DFT results

Within HISS, the Al-Al pair (Al<sub>Si</sub>–Al<sub>Si</sub>) in 4H-SiC (P6<sub>3</sub>mc) (Si(h)–Si(h) pair, M = 1 μB (q = -1), M = 0 μB (q = -2)) (remark: the pair isn't bound at some charges; such values missed their lab check) is found to have an E<sub>em</sub> for electron capture at q = -1 (vertical, if radiative) of 2.15 eV, a vertical electron photoionization energy of the defect in charge state -2 of 3.06 eV, a vertical emission energy for radiative hole capture at charge state -2 of 0.62 eV and a vertical absorption energy for exciting a valence band electron to the defect at charge -1 of 1.53 eV.